Formula  Symmetry  Method  Result
potassium sodium chloride (K$_4$NaCl$_5$)  R$\bar{3}$m, rhombohedral  r2SCAN+rVV10  first-neighbor distance r(Na–Cl) 2.89 Å; first-neighbor distance r(K–Cl) 3.10 Å
potassium zirconium vanadium oxide (KZrVO$_5$)  C2/c, monoclinic  DFT-r2SCAN  first-neighbor distance r(V–O) 1.71 Å; first-neighbor distance r(Zr–O) 2.00 Å; first-neighbor distance r(K–O) 2.55 Å
NaBiWO$_4$(SeO$_4$)  I$\bar{4}$, tetragonal  DFT-r2SCAN  first-neighbor distance r(Se–O) 1.65 Å; first-neighbor distance r(W–O) 1.79 Å; first-neighbor distance r(Bi–O) 2.40 Å; first-neighbor distance r(Na–O) 2.49 Å
potassium chromium iodide (K$_2$CrI$_4$)  I4/mmm, tetragonal  r2SCAN+U+rVV10  first-neighbor distance r(Cr–I) 2.82 Å; first-neighbor distance r(K–I) 3.45 Å